clean Ge(001)-2×1, reaction H2O(g) → OH* + H* (dissociative adsorption; OH goes to the Ge atom and H to the Sn atom) at the two atoms of one dimer (bare Ge and bare Sn), 2.56 nm² cell
functional: r²SCAN+rVV10
O-Ge distance at the transition state (a bond that the reaction forms): 1.93 Å
H-Sn distance at the transition state (a bond that the reaction forms): 1.90 Å
O-H distance at the transition state (a bond that the reaction breaks): 1.48 Å
lower bound on the transition state's imaginary frequency: 1159 cm-1